First-principles data

With HSE06, we obtain for a (010) slab of CuSnSbSe$_3$ (P2$_1$/m, #11) (8.0 Å film) a CBM depth below vacuum of 4.3 eV.
Calculations on a (11$\bar{2}$0) slab of Sn$_2$GeSe$_3$ (P3m1, #156) (4.1 Å film) with PBEsol yield a γ$_{surf}$ of 0.2 J/m².
Calculations on Cu3O (P-31m) with MACE-MPA-0 (machine-learned potential) yield a heat of formation of -0.2 eV/atom.
Calculations on a (110) slab of Sc$_2$Cu$_2$Sn (Cmmm, #65) (11.8 Å film) with PBEsol yield a γ$_{surf}$ of 1.6 J/m².
With SevenNet-l3i5 (machine-learned potential), we obtain for TiCoSn (Pnma, #62) a lowest zone-center optical phonon frequency (negative if imaginary) of 62.32 cm-1.
With r2SCAN+rVV10, we obtain for a (001) slab of Ta$_6$Mo$_5$Co (Immm, #71) (20.2 Å film) a work function φ of 4.8 eV.
Calculations on a (10$\bar{1}$1) slab of CaSn$_2$Bi$_2$ (R$\bar{3}$m, #166) (11.6 Å film) with TM (remark: doubtful: it includes the strain energy of another functional's geometry) yield a γ$_{surf}$ of 0.8 J/m².
Calculations on the (110) surface of Rb2PdCl3I (Amm2) (6.2 Å film) with sX-LDA yield a calculated band gap E$_g$ of 2.4 eV.